Task: estimate the r2SCAN meta-GGA result for ScZrCo2 (P4/mmm, No. 123).
Answer: bare Drude plasma energy 4.98 eV, lowest bare plasma energy over all polarisations 4.92 eV, lowest-energy plasmon 14.35 eV, solar absorptance αs (opaque) 50 %, T_lum (film thickness 10 nm) 23 % and bandwidth of hyperbolic dispersion 0.00 eV

Task: estimate the r2SCAN meta-GGA result for TiNiCuZn (F-43m, No. 216).
Answer: closest Ni–Zn contact distance 2.54 Å, closest Ti–Cu contact distance 2.54 Å and closest Ti–Ni contact distance 2.54 Å

Q: What does r2SCAN meta-GGA give for NbFeRu2 (Fm-3m, No. 225)?
A: The magnetic moment per atom is 1.19 μB/atom.

Q: What does r2SCAN meta-GGA give for Hf2ZrGa4 (I4/mmm, No. 139)?
A: The Hf-site Vzz is -15.6 ×10²¹ V/m², the asymmetry parameter of the electric field gradient at Hf is 0.00, the magnitude of the Hf quadrupole coupling constant is 1271 MHz, the Hf NQR frequency ν_NQR (highest line) is 272 MHz, the Zr-site Vzz is 11.2 ×10²¹ V/m² and the asymmetry parameter of the electric field gradient at Zr is 0.00.

Task: estimate the r2SCAN meta-GGA result for ordered Ba0.5Ca0.5PtZn (P-3m1, No. 164).
Answer: average Bader charge of Ba 1.29 e, average Bader charge of Ca 1.40 e, average Bader charge of Pt -1.43 e and average Bader charge of Zn 0.09 e

Task: estimate the r2SCAN+rVV10 result for Cs3PtP2 (C2/c).
Answer: formation energy -0.56 eV atom⁻¹

Q: What does r2SCAN+rVV10 give for HgPaSnI6 (P-31c)?
A: The theoretical band gap is 1.15 eV.

Task: estimate the r2SCAN+rVV10 result for Sr3SbSe4 (I4/mmm, No. 139).
Answer: closest Sb–Se contact distance 2.97 Å and closest Sr–Se contact distance 3.06 Å

Q: What does r2SCAN+rVV10 give for ordered Mg0.25Hg0.5Cd0.25Se (I-42m, No. 121)?
A: The me* is 0.08 m0.

Q: What does r2SCAN+rVV10 shifted to the HSE06 gap give for C21H16N2 (P-1, No. 2)?
A: The direct absorption edge (α = 1 μm⁻¹) is 4.32 eV, the theoretical onset–gap separation (E_onset − E_gap) is 0.17 eV, the direct absorption edge (α = 10 μm⁻¹) is 4.61 eV, the coefficient of direct absorption for 589 nm light is 0.00 per μm and the photovoltaic efficiency limit of a 0.5 μm film from direct optical transitions is 0.0 %.

Task: estimate the r2SCAN meta-GGA result for SmRu2B2 (Fddd, No. 70).
Answer: imaginary dielectric function ε2 (interband only) at 3 eV 15 and imaginary dielectric function ε2 (interband only) at 5 eV 9.7

Q: What does r2SCAN meta-GGA give for ZrPdIn (P6_3/mmc, No. 194)?
A: The number of electrons in occupied 4d states per Zr atom is 3.0, the normalized first moment of the occupied Zr 4d projected density of states about EF is -2.07 eV, the number of electrons in occupied 4d states per Pd atom is 9.2, the normalized first moment of the occupied Pd 4d projected density of states about EF is -3.55 eV, the number of electrons in occupied 5s states per In atom is 1.1 and the normalized first moment of the occupied In 5s projected density of states about EF is -6.37 eV.

Task: estimate the r2SCAN meta-GGA result for RhPtSb (F-43m).
Answer: mean Bader basin volume V_Bader of Rh 18.3 Å³, mean Bader basin volume V_Bader of Pt 21.7 Å³ and mean Bader basin volume V_Bader of Sb 16.0 Å³

Q: What does r2SCAN meta-GGA give for RbNbTeO6 (Imma, No. 74)?
A: The number of electrons in occupied 5p states per Te atom is 1.2, the occupied Te 5p band center relative to the valence band maximum is -5.53 eV, the number of electrons in occupied 2p states per O atom is 5.0 and the occupied O 2p band center relative to the valence band maximum is -2.17 eV.

Task: estimate the r2SCAN+rVV10 result for ordered TiSe1.5S0.5 (Pm, No. 6).
Answer: Drude plasma frequency 1.24 eV, RMS Fermi velocity 3.22 ×10⁵ m/s, product of resistivity and mean free path 119 ×10⁻¹⁶ Ω m², minimum unscreened plasma frequency 0.47 eV, maximum plasma energy ħω_p 1.48 eV and ρλ product along the best axis 83.6 ×10⁻¹⁶ Ω m²

Task: estimate the r2SCAN meta-GGA result for ZrMo2Al4 (I4/mmm, No. 139).
Answer: Al–Al nearest-neighbor distance 2.58 Å, Mo–Mo nearest-neighbor distance 2.64 Å and closest Zr–Al contact distance 2.84 Å